DFT results

the eighth transition state in the aqueous cleavage of the Si-N bond of SiF3-NHSiH3 (a cluster model of silicon nitride) by water (helped by H2PO4⁻), 3 further explicit waters, etchant at 1 mol/L, associative path; at this point: Si-N breaks by ωB97M-V/SMD//B3LYP-D4 => Si-N Wiberg bond order (bond to the leaving group) 0.03, net atomic charge of the silicon centre from intrinsic atomic orbitals 2.00 e, leaving-nitrogen IAO charge -1.03 e